We ran CHGNet 0.3.0 (machine-learned potential) on Ruddlesden-Popper Ba₄Zr₃S₁₀ (I4/mmm) (-1.5% uniaxial strain parallel to [110]) and found that its total energy per atom referenced to zero strain is 0.885 meV per atom and its σ (uniaxial, tension positive) is -0.653 GPa.